amorphous HfO2 with 6.7 F per nm², tricarbonyl(trimethylenemethane)ruthenium adsorbed on a full inhibitor layer of butanethiol (bound by BuSH + F* → C4H9S* + HF; 4.2 per nm²), less one molecule per cell,, 1.19 nm² cell by transition-state theory on rev-vdW-DF2//r2SCAN+rVV10 (remark: not checked against measurements; one patch of a glass that a learned potential made; the slab has a lower form; with estimated vibrations) -> kB T² d ln k_des/dT for molecular desorption at 250 °C 0.52 eV, log10[k_des,mol (s⁻¹)] at 150 °C 11.3, log10[k_des,mol (s⁻¹)] at 250 °C 12.5